Calculated properties

tetragonal Al₂AuLiSe₄ (I4̄2m, No. 121) | HSE03 | calculated minimum direct band gap 2.029 eV
monoclinic ordered In₀.₂Ga₀.₈P (Cm, No. 8), in the unit cell of InGa₄As₅ | revPBE0 | calculated minimum direct band gap 2.038 eV
YGaN2 (P3m1) | PBEsol | calculated minimum direct band gap 1.574 eV
orthorhombic ordered LaP₀.₈As₀.₂ (Immm, No. 71) | HSE06 (remark: doubtful: the gap is so narrow that the bands may be crossed or inverted) | calculated minimum direct band gap 0.489 eV
hexagonal SrNiO₃ (strontium nickelate) (P6₃mc, No. 186) | TASK | calculated minimum direct band gap 1.993 eV
N3Br (Cmc21), at 4 GPa | HSE06+D3 | calculated minimum direct band gap 2.985 eV | directionally averaged hole effective mass (harmonic mean) 4.229 m_e
trigonal CaSbAsO₆ (P312, No. 149) | DD-RSH-CAM | calculated minimum direct band gap 7.040 eV
orthorhombic C₂Cl₄N₃As (Cmcm, No. 63) | HSE06+D3(BJ) | calculated minimum direct band gap 4.228 eV
tetragonal GaLaH₄F₂ (I4/mmm, No. 139) | HSE06 | calculated minimum direct band gap 3.795 eV | directionally averaged hole effective mass (harmonic mean) 0.489 m_e
Li2MgBr4 (Cmmm), -0.8% uniaxial strain along [010] | HSE06 | calculated minimum direct band gap 5.838 eV | E_strain 0.131 meV atom⁻¹ | uniaxial tensile stress (negative in compression) -0.214 GPa
rhombohedral InKO₂ (R3̄m, No. 166) | HSE06 | calculated minimum direct band gap 3.890 eV
monoclinic SrBaNH (Cm, No. 8), +2% biaxial strain parallel to (010), zero out-of-plane strain | PBEsol | calculated minimum direct band gap 1.866 eV